substitutional S replacing one N atom at a depth of 4.3 Å beneath the TiN(100) surface was studied in RPBE on rescaled rev-vdW-DF2 geometries (remark: the same calculation in rev-vdW-DF2 missed its lab check on pure metals), where its substitution energy (S taken from gaseous H2S minus H2, N returned to gaseous NH3 minus 3/2 H2) equals 2.45 eV.
the Ru(10-11) slab with a single Ni-for-Ru substitution at 0.3 Å depth was studied in BEEF-vdW on rescaled rev-vdW-DF2 geometries (remark: the same calculation in rev-vdW-DF2 missed its lab check on pure metals), where its substitutional incorporation energy of Ni from its ferromagnetic elemental solid, with the displaced Ru placed in solid Ru equals -0.19 eV and its ΔE_seg (this site minus the equivalent site at 4.4 Å depth) equals -0.55 eV.
S in place of one Ni atom 5.0 Å below the Ni/Si-terminated NiSi(010) surface (axes b < a < c) was studied in RPBE on rescaled rev-vdW-DF2 geometries (remark: the same calculation in rev-vdW-DF2 missed its lab check on pure metals), where its E_sub (S vs. H2S(g) − H2(g), Ni vs. FM solid Ni) equals 3.62 eV.
Ni-for-N substitution at one site 2.4 Å below the N-terminated epsilon-TaN(10-11) surface was studied in BEEF-vdW on rescaled rev-vdW-DF2 geometries (remark: the same calculation in rev-vdW-DF2 missed its lab check on pure metals), where its substitution energy (Ni taken from ferromagnetic solid Ni, N returned to gaseous NH3 minus 3/2 H2) equals 4.61 eV and its ΔE_seg (this site minus the equivalent site at 4.8 Å depth) equals -0.75 eV.
Within RPBE on rescaled rev-vdW-DF2 geometries, substitutional S on the Si site 4.5 Å below the Mo/Si-terminated (110) surface of tetragonal MoSi2 (remark: the same calculation in rev-vdW-DF2 missed its lab check on pure metals) is found to have a substitution energy of S for Si (S referenced to gas-phase H2S minus H2, Si to solid Si) of 1.71 eV.
the Pd(100) slab with a single Nb-for-Pd substitution at 1.9 Å depth was studied in BEEF-vdW on rescaled rev-vdW-DF2 geometries (remark: the same calculation in rev-vdW-DF2 missed its lab check on pure metals), where its substitution energy of Nb for Pd relative to bulk Nb and bulk Pd equals -2.83 eV and its ΔE_seg (this site minus the equivalent site at 3.9 Å depth) equals -0.16 eV.
Within r2SCAN+rVV10 on rescaled rev-vdW-DF2 geometries, the Br_Ru defect 2.1 Å beneath the Al/Ru-terminated (110) surface of RuAl (remark: the same calculation in rev-vdW-DF2 missed its lab check on pure metals; the slab may have a lower magnetic state) is found to have a formation energy of substitutional Br on the Ru site relative to HBr(g) − 1/2 H2(g) and Ru(s) of 3.53 eV and a ΔE_seg (this site minus the equivalent site at 4.2 Å depth) of -0.30 eV.
Within RPBE on rescaled rev-vdW-DF2 geometries, the As_Al defect in the topmost plane of the Al-terminated (100) surface of NiAl (remark: the same calculation in rev-vdW-DF2 missed its lab check on pure metals; the clean slab may be magnetic; metastable, as the impurity lies lower away from the site) is found to have a substitution energy E_sub with AsH3 gas minus 3/2 H2 as the As reservoir and solid Al as the Al reservoir of -0.47 eV.
Within PBEsol on r2SCAN geometries, Na at an Ru site in a-Ru46W28N26 (mean over sites) (remark: not checked against measurements; a learned potential made the glass; the glass settled further at some sites; only 2 sites gave a value) is found to have an E_sub with μ_Na and μ_Ru set to the bulk elements of 1.69 eV.
Si-terminated C49-TiSi2(021) with one Ti atom 1.0 Å below the surface replaced by H (axes a < c < b, H sits at the side of the vacancy, whose formation is included) was studied in r2SCAN+rVV10 on rescaled rev-vdW-DF2 geometries (remark: the same calculation in rev-vdW-DF2 missed its lab check on pure metals; the real surface would probably be partly covered by its own adatoms; metastable, as the impurity lies lower away from the site), where its substitutional formation energy of H on the Ti site relative to ½ H2(g) and bulk Ti equals 3.23 eV and its ΔE_seg (this site minus the equivalent site at 4.5 Å depth) equals -0.72 eV.
the H_W defect 1.2 Å beneath the Si-terminated surface of tetragonal WSi2(112) (H sits at the side of the vacancy, whose formation is included) was studied in r2SCAN+rVV10 on rescaled rev-vdW-DF2 geometries (remark: the same calculation in rev-vdW-DF2 missed its lab check on pure metals; metastable, as the impurity lies lower away from the site), where its substitutional formation energy of H on the W site relative to ½ H2(g) and bulk W equals 2.88 eV and its ΔE_seg (this site minus the equivalent site at 5.1 Å depth) equals -0.71 eV.
Within RPBE on rescaled rev-vdW-DF2 geometries, S in place of one Ti atom 2.2 Å below the Ti(0001) surface (remark: the same calculation in rev-vdW-DF2 missed its lab check on pure metals; magnetic, but relaxed without spin; a whole plane shifted sideways, so it may depend on the slab's size) is found to have a substitution energy of S for Ti (S referenced to gas-phase H2S minus H2, Ti to solid Ti) of -0.96 eV and a ΔE_seg (this site minus the equivalent site at 4.5 Å depth) of -0.35 eV.